crystal & symmetry & case & method & remark & highest optical phonon frequency at Γ [cm^-1] \\
\hline
rhombohedral Al2InB2As5 & No. 160 & - & r²SCAN & without LO-TO splitting & 621 \\
monoclinic GaSc3Ca2Te8 & No. 6 & - & r²SCAN & without LO-TO splitting & 265 \\
orthorhombic ZnPbO2 & No. 62 & under 8 GPa pressure & GGA-PBEsol & without LO-TO splitting & 523 \\
tetragonal SnMnZn & No. 129 & same cell size and shape as MgMnSn & PET-OMat-S (machine-learned potential) & without LO-TO splitting & 176 \\
rhombohedral AlErO3 & No. 167 & - & SevenNet-0 (machine-learned potential) & without LO-TO splitting & 740 \\
rhombohedral MgCa2Si3 & No. 166 & - & GGA-PBEsol & without LO-TO splitting & 382 \\
monoclinic CdK2Br2Cl2 & No. 12 & - & PET-OMAD-S (machine-learned potential) & without LO-TO splitting & 229 \\
tetragonal Pt4Cu & No. 87 & +1.6% (001) biaxial strain & HSE & without LO-TO splitting & 183 \\